Calculated properties

amorphous gallium-zinc oxide (1:1 Ga:Zn), Ga atom (bonded to 4 O; 3.05 Å from the defect) at an O vacancy (charge 0; the missing O was bonded to 2 Ga and 1 Zn; nearest metals Ga at 1.7 Å, Zn at 1.9 Å, Ga at 2.9 Å, Ga at 3.0 Å and Ga at 3.6 Å) by r2SCAN meta-GGA (remark: not checked against measurements; a learned potential made the glass; includes a lasting rearrangement of the glass; with the core hole its sign may differ) → Ga 1s binding energy shift in the initial-state approximation, relative to the Ga mean in the pristine film 0.25 eV, ΔE<sub>B</sub>(Ga 1s, initial state) with respect to the same site in the defect-free cell 0.14 eV
amorphous gallium-zinc oxide (1:2 Ga:Zn), Ga atom (bonded to 4 O; 2.75 Å from the defect) at an O vacancy with one H 3.9 Å away (charge -1; as H on metal; the missing O was bonded to 4 Zn; the metals nearest to the vacant site are Zn at 1.6 Å, Zn at 1.8 Å, Zn at 1.9 Å, Zn at 2.1 Å and Zn at 2.9 Å) by r2SCAN meta-GGA (remark: not checked against measurements; a learned potential made the glass; it may ionize in a larger cell; metals trap two of the electrons, and in HSE06 such forms are almost never as stable as charge +1; without the cell's charged background, about 0.2 eV higher per unit of positive charge; with the core hole its sign may differ) → Ga 1s binding energy shift in the initial-state approximation, relative to the Ga mean in the pristine film -0.34 eV, ΔE<sub>B</sub>(Ga 1s, initial state) with respect to the same site in the defect-free cell -0.09 eV
amorphous Ga2O3, Ga atom (bonded to 4 O; 3.01 Å from the defect) at an O vacancy holding one H (charge +1; as H on metal; the missing O was bonded to 3 Ga; nearest metals Ga at 1.7 Å, Ga at 1.9 Å, Ga at 2.3 Å, Ga at 3.0 Å and Ga at 3.7 Å) by r2SCAN meta-GGA (remark: not checked against measurements; a learned potential made the glass; without the cell's charged background, about 0.2 eV higher per unit of positive charge; with the core hole its sign may differ) → Ga 1s binding energy shift in the initial-state approximation, relative to the Ga mean in the pristine film 0.40 eV, ΔE<sub>B</sub>(Ga 1s, initial state) with respect to the same site in the defect-free cell 0.16 eV
amorphous indium-gallium oxide (1:2 In:Ga), Ga atom (bonded to 5 O; 3.71 Å from the defect) at an O vacancy (charge +2; the missing O was bonded to 2 In and 2 Ga; nearest metals In at 2.0 Å, Ga at 2.3 Å, Ga at 2.4 Å, In at 2.5 Å and In at 3.5 Å) by r2SCAN meta-GGA (remark: not checked against measurements; a learned potential made the glass; without the cell's charged background, about 0.2 eV higher per unit of positive charge; with the core hole its sign may differ) → Ga 1s binding energy shift in the initial-state approximation, relative to the Ga mean in the pristine film -0.34 eV, ΔE<sub>B</sub>(Ga 1s, initial state) with respect to the same site in the defect-free cell 0.16 eV